DFT results

| formula | space group | method | unscreened plasma energy of the conduction electrons [eV] | minimum principal-axis bare plasma energy ħω_p,min [eV] | energy of the lowest plasmon mode [eV] | Q_LSP (−ε′/ε″) at 633 nm | solar absorptivity of the opaque material [%] | VLT (10 nm film) [%] |
|---|---|---|---|---|---|---|---|---|
| Ga8Sc2Zn | P4/mmm | DFT (r2SCAN) | 5.80 | 5.66 | 14.27 | 0.42 | 27 | 13 |